crystal & symmetry & case & method & surface energy per unit area [J m-2] \\
\hline
monoclinic strontium metaniobate & P2_1/c, #14 & (001) slab, terminated by 2 O, with Sr beneath & r2SCAN meta-GGA & 1.20 \\
hexagonal Ba2 Bi2 O1 Zn2 & P6_3/mmc, #194 & (10-10) slab, terminated by a half layer of Ba, with Zn2Bi2O beneath & r2SCAN+rVV10 & 0.98 \\
monoclinic Ag2 As1 Ni2 O6 & C2/m, #12 & (13-1) slab, O-terminated, with 2 O beneath & r2SCAN meta-GGA & 0.66 \\
TiTa5C4 & C2/m & (001) surface, ending in half a plane of Ta over Ta and C & r2SCAN meta-GGA & 3.12 \\